Computed values

Q: What does DFT-r2SCAN give for the (100) surface of MnB (Cmcm) (7.3 Å film)?
A: The mean NN distance is 1.956 Å, the vertical distance between the film's topmost and bottommost nuclei is 6.055 Å and the minimum atomic pair distance r_min is 1.696 Å.

Task: estimate the DFT-r2SCAN result for a (112̄0)-oriented surface of As1 Au1 N2 V4 (P6̄m2) (4.5 Å film).
Answer: mean NN distance 2.073 Å, vertical distance between the film's topmost and bottommost nuclei 3.855 Å and minimum atomic pair distance r_min 1.864 Å

Task: estimate the DFT-r2SCAN result for a (1 1 0)-oriented surface of Cu1 Mo1 Zr2 (P4/mmm) (9.4 Å film).
Answer: mean NN distance 2.750 Å, vertical distance between the film's topmost and bottommost nuclei 7.071 Å and minimum atomic pair distance r_min 2.719 Å

Task: estimate the DFT-r2SCAN result for the (110) surface of IrRh4In5 (P4/mmm) (8.8 Å film).
Answer: mean NN distance 2.729 Å, vertical distance between the film's topmost and bottommost nuclei 7.117 Å and minimum atomic pair distance r_min 2.667 Å

Task: estimate the DFT-r2SCAN result for a (1 0 0)-oriented surface of Ga2 Mg1 Ti2 (P4/mbm) (10.4 Å film).
Answer: mean NN distance 2.618 Å, vertical distance between the film's topmost and bottommost nuclei 9.024 Å and minimum atomic pair distance r_min 2.484 Å

Task: estimate the DFT-r2SCAN result for the (010) surface of InSn5 (Cmmm) (21.6 Å film).
Answer: mean NN distance 3.192 Å, vertical distance between the film's topmost and bottommost nuclei 19.10 Å and minimum atomic pair distance r_min 3.089 Å

Task: estimate the DFT-PBEsol result for a (0 1 0)-oriented surface of Ge3 Se2 Te1 (P2₁/m) (10.1 Å film).
Answer: mean NN distance 2.576 Å, vertical distance between the film's topmost and bottommost nuclei 8.072 Å and minimum atomic pair distance r_min 2.391 Å

Task: estimate the HSE06+D3 result for a freestanding sheet of I6 Mg1 Pb2 (C2/m) (2 layers).
Answer: mean NN distance 3.058 Å, vertical height h between the lowest and highest atoms 11.11 Å and mean spacing of neighbouring layers 7.237 Å